| formula | symmetry | functional | result |
|---|---|---|---|
| C4S3Cl4 | P-1 | r2SCAN+rVV10 | electron effective mass for density of states calculations 7.1 m_0; 300 K effective density of conduction-band states N_C 4.7e+20 per cm³; spacing of the two lowest CBs 0.00 eV; effective mass of a hole (m*_h) 5.9 m_0; density of states effective mass of holes 5.5 m_0; hole effective density of states (Nv) at 300 K 3.2e+20 per cm³ |
| C8H10N4O2 | P-1, #2 | r2SCAN+rVV10 | electron effective mass for density of states calculations 7.6 m_0; 300 K effective density of conduction-band states N_C 5.3e+20 per cm³; spacing of the two lowest CBs 0.03 eV; effective mass of a hole (m*_h) 3.3 m_0; density of states effective mass of holes 6.5 m_0; hole effective density of states (Nv) at 300 K 4.2e+20 per cm³ |
| BaO8TeTi2 | C2/m, #12 | r2SCAN | electron effective mass for density of states calculations 11 m_0; 300 K effective density of conduction-band states N_C 8.8e+20 per cm³; spacing of the two lowest CBs 1.00 eV; effective mass of a hole (m*_h) 2.5 m_0; density of states effective mass of holes 4.5 m_0; hole effective density of states (Nv) at 300 K 2.4e+20 per cm³ |
| potassium chromite | R-3m, #166 | r2SCAN+U | electron effective mass for density of states calculations 6.7 m_0; 300 K effective density of conduction-band states N_C 4.4e+20 per cm³; separation between the lowest conduction band and the next one of the same spin 0.01 eV; effective mass of a hole (m*_h) 7.2 m_0; density of states effective mass of holes 5.2 m_0; hole effective density of states (Nv) at 300 K 2.9e+20 per cm³ |
| InO2Tl | R-3m, #166 | r2SCAN | electron effective mass for density of states calculations 0.60 m_0; 300 K effective density of conduction-band states N_C 1.2e+19 per cm³; spacing of the two lowest CBs 4.91 eV; effective mass of a hole (m*_h) 0.69 m_0; density of states effective mass of holes 3.0 m_0; hole effective density of states (Nv) at 300 K 1.3e+20 per cm³ |
| lithium ozonide | Imm2, #44 | r2SCAN | electron effective mass for density of states calculations 5.4 m_0; 300 K effective density of conduction-band states N_C 3.1e+20 per cm³; separation between the lowest conduction band and the next one of the same spin 4.57 eV; effective mass of a hole (m*_h) 6.2 m_0; density of states effective mass of holes 13 m_0; hole effective density of states (Nv) at 300 K 1.1e+21 per cm³ |
| KCeTeBr2 | Cmcm | r2SCAN+rVV10 | electron effective mass for density of states calculations 1.4 m_0; 300 K effective density of conduction-band states N_C 4.1e+19 per cm³; separation between the lowest conduction band and the next one of the same spin 0.68 eV; density of states effective mass of holes 25 m_0; hole effective density of states (Nv) at 300 K 3.2e+21 per cm³; splitting between the top valence band and the next same-spin band 1.09 eV |
| Dy3S8SmTl4 | R-3m, #166 | r2SCAN+rVV10 | electron effective mass for density of states calculations 1.3 m_0; 300 K effective density of conduction-band states N_C 3.7e+19 per cm³; spacing of the two lowest CBs 0.02 eV; effective mass of a hole (m*_h) 0.36 m_0; density of states effective mass of holes 0.39 m_0; hole effective density of states (Nv) at 300 K 6.2e+18 per cm³ |
| BeF4InTl | P21/m, #11 | r2SCAN | electron effective mass for density of states calculations 2.1 m_0; 300 K effective density of conduction-band states N_C 7.4e+19 per cm³; spacing of the two lowest CBs 0.27 eV; effective mass of a hole (m*_h) 0.65 m_0; density of states effective mass of holes 1.2 m_0; hole effective density of states (Nv) at 300 K 3.5e+19 per cm³ |
| ClO3PuRb | P21/m, #11 | r2SCAN | electron effective mass for density of states calculations 14 m_0; 300 K effective density of conduction-band states N_C 1.3e+21 per cm³; separation between the lowest conduction band and the next one of the same spin 0.03 eV; effective mass of a hole (m*_h) 32 m_0; density of states effective mass of holes 15 m_0; hole effective density of states (Nv) at 300 K 1.5e+21 per cm³ |
| BaCl6NaTb | P-31c, #163 | r2SCAN+rVV10 | electron effective mass for density of states calculations 5.5 m_0; 300 K effective density of conduction-band states N_C 3.2e+20 per cm³; spacing of the two lowest CBs 0.00 eV; effective mass of a hole (m*_h) 7.2 m_0; density of states effective mass of holes 14 m_0; hole effective density of states (Nv) at 300 K 1.2e+21 per cm³ |
| Ga2Mg2S3Te2 | P-3m1, #164 | r2SCAN+rVV10 | electron effective mass for density of states calculations 0.73 m_0; 300 K effective density of conduction-band states N_C 1.6e+19 per cm³; spacing of the two lowest CBs 0.64 eV; effective mass of a hole (m*_h) 0.69 m_0; density of states effective mass of holes 1.4 m_0; hole effective density of states (Nv) at 300 K 4.1e+19 per cm³ |
| huntite-type yttrium gallium borate | - | r2SCAN | electron effective mass for density of states calculations 0.60 m_0; 300 K effective density of conduction-band states N_C 1.2e+19 per cm³; spacing of the two lowest CBs 0.54 eV; effective mass of a hole (m*_h) 5.2 m_0; density of states effective mass of holes 7.9 m_0; hole effective density of states (Nv) at 300 K 5.6e+20 per cm³ |
| C4CoLiO4 | P-43m, #215 | r2SCAN | electron effective mass for density of states calculations 15 m_0; 300 K effective density of conduction-band states N_C 1.4e+21 per cm³; spacing of the two lowest CBs 0.00 eV; effective mass of a hole (m*_h) 14 m_0; density of states effective mass of holes 44 m_0; hole effective density of states (Nv) at 300 K 7.2e+21 per cm³ |
| GeO4Ti | P21/c, #14 | r2SCAN | electron effective mass for density of states calculations 1.5 m_0; 300 K effective density of conduction-band states N_C 4.8e+19 per cm³; spacing of the two lowest CBs 0.20 eV; effective mass of a hole (m*_h) 1.7 m_0; density of states effective mass of holes 1.7 m_0; hole effective density of states (Nv) at 300 K 5.6e+19 per cm³ |
| BrClHg2S | C2/m, #12 | r2SCAN+rVV10 | electron effective mass for density of states calculations 0.31 m_0; 300 K effective density of conduction-band states N_C 4.3e+18 per cm³; spacing of the two lowest CBs 0.74 eV; effective mass of a hole (m*_h) 1.3 m_0; density of states effective mass of holes 3.1 m_0; hole effective density of states (Nv) at 300 K 1.4e+20 per cm³ |
| AgS3SrY | Pnma, #62 | r2SCAN | electron effective mass for density of states calculations 1.5 m_0; 300 K effective density of conduction-band states N_C 4.7e+19 per cm³; spacing of the two lowest CBs 0.00 eV; effective mass of a hole (m*_h) 1.1 m_0; density of states effective mass of holes 1.4 m_0; hole effective density of states (Nv) at 300 K 4e+19 per cm³ |
| LaFe2SnO6 | P1 | r2SCAN+U | electron effective mass for density of states calculations 0.92 m_0; 300 K effective density of conduction-band states N_C 2.2e+19 per cm³; separation between the lowest conduction band and the next one of the same spin 0.41 eV; energy separation to the opposite-spin conduction band minimum 0.71 eV; effective mass of a hole (m*_h) 13 m_0; density of states effective mass of holes 8.1 m_0 |
| NbO6PbTa | P-31c, #163 | r2SCAN | electron effective mass for density of states calculations 2.7 m_0; 300 K effective density of conduction-band states N_C 1.1e+20 per cm³; spacing of the two lowest CBs 0.10 eV; effective mass of a hole (m*_h) 0.69 m_0; density of states effective mass of holes 0.68 m_0; hole effective density of states (Nv) at 300 K 1.4e+19 per cm³ |
| Mg2Ni2O9Ta2 | P-3c1, #165 | r2SCAN+U | electron effective mass for density of states calculations 12 m_0; 300 K effective density of conduction-band states N_C 1.1e+21 per cm³; separation between the lowest conduction band and the next one of the same spin 0.00 eV; effective mass of a hole (m*_h) 7.0 m_0; density of states effective mass of holes 9.3 m_0; hole effective density of states (Nv) at 300 K 7.1e+20 per cm³ |
| C14H18N2O4S | P-1, #2 | r2SCAN+rVV10 | electron effective mass for density of states calculations 4.0 m_0; 300 K effective density of conduction-band states N_C 2e+20 per cm³; spacing of the two lowest CBs 0.01 eV; effective mass of a hole (m*_h) 14 m_0; density of states effective mass of holes 6.7 m_0; hole effective density of states (Nv) at 300 K 4.4e+20 per cm³ |
| NH4Ho(SO4)2·H2O | P21/c | r2SCAN | electron effective mass for density of states calculations 0.55 m_0; 300 K effective density of conduction-band states N_C 1e+19 per cm³; spacing of the two lowest CBs 0.23 eV; effective mass of a hole (m*_h) 22 m_0; density of states effective mass of holes 14 m_0; hole effective density of states (Nv) at 300 K 1.3e+21 per cm³ |
| F6MnZn | R-3, #148 | r2SCAN+U | electron effective mass for density of states calculations 4.1 m_0; 300 K effective density of conduction-band states N_C 2.1e+20 per cm³; separation between the lowest conduction band and the next one of the same spin 0.41 eV; energy separation to the opposite-spin conduction band minimum 0.97 eV; effective mass of a hole (m*_h) 11 m_0; density of states effective mass of holes 12 m_0 |
| Ge3(PO4)F3 | R3 | r2SCAN | electron effective mass for density of states calculations 2.8 m_0; 300 K effective density of conduction-band states N_C 1.2e+20 per cm³; spacing of the two lowest CBs 0.54 eV; effective mass of a hole (m*_h) 2.8 m_0; density of states effective mass of holes 4.9 m_0; hole effective density of states (Nv) at 300 K 2.7e+20 per cm³ |